| formula | space group | system | method | remark | me* [m0] |
|---|---|---|---|---|---|
| Li4Zn4AsP3 | P-43m | - | GGA-PBE | - | 0.26 |
| ZnSiN2 (zinc silicon nitride) | R3m | - | GGA-PBE | - | 0.22 |
| 2H-WSSe | - | - | PBE+D3(BJ) | - | 0.47 |
| Mg2Cd4Te5S | Cm | - | GGA-PBEsol | doubtful: it relaxed to a cell whose proportions differ from the given one's by over 8% | 0.11 |
| CdTeMoO6 | P-42_1m | 2D sheet, 1 layer | r²SCAN+D3(BJ)-ATM | - | 1.07 |
| SnPtS4 | P2/m | - | PBE+D3(BJ) | - | 0.47 |
| ZrSiC2 | R3m | - | revPBE | - | 0.49 |
| NaLiBa2Pd2H6 | P-3m1 | - | GGA-PBEsol | - | 0.45 |
| ordered Al0.5InGa0.5O3 | R3 | - | GGA-PBE | - | 0.22 |
| ordered Mg0.5Zn0.5Ge0.5Si0.5N2 | P1 | - | r²SCAN | - | 0.29 |
| NiPt3O8 | P-3m1 | - | GGA-PBE | - | 1.91 |
| ordered Sr0.5Ca0.5SnO3 | Fm-3m | - | GGA-PBE | - | 0.19 |
| ordered Sn0.5Si0.25Ge0.25O2 | P1 | - | GGA-PBE | - | 0.59 |
| InAl2As2Sb | Imm2 | - | GGA-PBEsol | - | 0.06 |
| ordered Ga0.5Al1.5BAs3 | Cm | - | WC | - | 0.21 |
| Hf2PbSiO8 | I-4m2 | - | GGA-PBEsol | - | 0.58 |